ZnFePO₅ (space group #2), neutral missing Fe atom (site 2 of 2), 32-atom supercell | PBEsol+DMFT | largest long-lived d-shell local moment in the paramagnetic state 3.888 Bohr magnetons | largest instantaneous d-shell moment m_inst 3.992 Bohr magnetons
intermetallic SrMnSn (space group #129) | PBEsol+DMFT | largest long-lived d-shell local moment in the paramagnetic state 4.698 Bohr magnetons | largest instantaneous d-shell moment m_inst 4.734 Bohr magnetons
Ti3InO (space group Cmcm) | PBEsol+DMFT | largest long-lived d-shell local moment in the paramagnetic state 0.244 Bohr magnetons | largest instantaneous d-shell moment m_inst 1.651 Bohr magnetons | quasiparticle mass enhancement factor m*/m_b 1.311
CoCN2 (space group P63/mmc) | PBEsol+DMFT | largest long-lived d-shell local moment in the paramagnetic state 0.382 Bohr magnetons | largest instantaneous d-shell moment m_inst 1.367 Bohr magnetons
intermetallic MnAl₃, (100)-cut slab, ≈9 Å thick, Al → In substitution at the outermost Al sites | PBEsol+DMFT | largest long-lived d-shell local moment in the paramagnetic state 2.870 Bohr magnetons | largest instantaneous d-shell moment m_inst 3.169 Bohr magnetons
rubidium manganese bromide (Rb₃Mn₂Br₇) (space group #139) | PBEsol+DMFT (remark: not the ground state) | largest long-lived d-shell local moment in the paramagnetic state 4.862 Bohr magnetons | largest instantaneous d-shell moment m_inst 4.876 Bohr magnetons
intermetallic FeIr₃ (space group #221), Mo substitutional on Fe, with 11.1% molybdenum | PBEsol+DMFT | largest long-lived d-shell local moment in the paramagnetic state 1.221 Bohr magnetons | largest instantaneous d-shell moment m_inst 2.182 Bohr magnetons
L12 TaRh₃ | PBEsol+DMFT | largest long-lived d-shell local moment in the paramagnetic state 0.050 Bohr magnetons | largest instantaneous d-shell moment m_inst 1.263 Bohr magnetons
copper aluminum telluride (space group #122), Cr substitutional on Cu, 1-in-8 replacement | PBEsol+DMFT | largest long-lived d-shell local moment in the paramagnetic state 4.719 Bohr magnetons | largest instantaneous d-shell moment m_inst 4.750 Bohr magnetons
intermetallic RhNi₃Pt (space group #8) | PBEsol+DMFT | largest long-lived d-shell local moment in the paramagnetic state 0.291 Bohr magnetons | largest instantaneous d-shell moment m_inst 1.259 Bohr magnetons | quasiparticle mass enhancement factor m*/m_b 1.726
C14 HfFe2 (space group P63/mmc) | PBEsol+DMFT | largest long-lived d-shell local moment in the paramagnetic state 0.736 Bohr magnetons | largest instantaneous d-shell moment m_inst 1.932 Bohr magnetons
Mo6CoAg (space group Pm-3) | PBEsol+DMFT | largest long-lived d-shell local moment in the paramagnetic state 0.510 Bohr magnetons | largest instantaneous d-shell moment m_inst 1.770 Bohr magnetons
intermetallic MnFe₆Ni₇ (space group #123), Au substitutional on Ni (site 2 of 4), with 14.3% gold | PBEsol+DMFT | largest long-lived d-shell local moment in the paramagnetic state 2.973 Bohr magnetons | largest instantaneous d-shell moment m_inst 3.267 Bohr magnetons
Ba₂CoB₂O₆ (space group #12) | PBEsol+DMFT (remark: not the ground state) | largest long-lived d-shell local moment in the paramagnetic state 2.906 Bohr magnetons | largest instantaneous d-shell moment m_inst 2.923 Bohr magnetons
T′-phase lanthanum copper oxide, Li substitutional on Cu, 1-in-5 replacement | PBEsol+DMFT | largest long-lived d-shell local moment in the paramagnetic state 0.254 Bohr magnetons | largest instantaneous d-shell moment m_inst 0.828 Bohr magnetons
intermetallic Y₂CoAg (space group #123) | PBEsol+DMFT | largest long-lived d-shell local moment in the paramagnetic state 0.496 Bohr magnetons | largest instantaneous d-shell moment m_inst 1.504 Bohr magnetons | quasiparticle mass enhancement factor m*/m_b 1.587